{"compound": "CsBiGeTe3", "space_group": "P21/m", "method": "r2SCAN+rVV10 shifted to the HSE06 gap", "calculated onset above band gap [eV]": 0.32, "onset of direct absorption at 10 per μm [eV]": 1.71, "direct absorption at 589 nm [per μm]": 22, "efficiency of an ideal solar cell 0.5 μm thick by direct absorption [%]": 23.6}